First-principles data

* underdense amorphous InGaZnO4 of density 5.24 g/cm³, O atom (bonded to 3 Ga; 3.20 Å from the defect) at an O vacancy (charge +2; the missing O was bonded to 1 In, 1 Ga and 1 Zn; nearest metals In at 2.6 Å, Zn at 2.9 Å and Zn at 3.4 Å): LAK on r²SCAN geometries (remark: such values missed their lab check; a learned potential made the glass; includes a lasting rearrangement of the glass) nuclear quadrupole coupling constant C_Q of ¹⁷O 3.80 MHz
* GeSi3 (P-4m2), interstitial Pd, an ordered alloy: hybrid DFT (HSE06) minimum Pd–Si interatomic distance in charge state 0 2.42 Å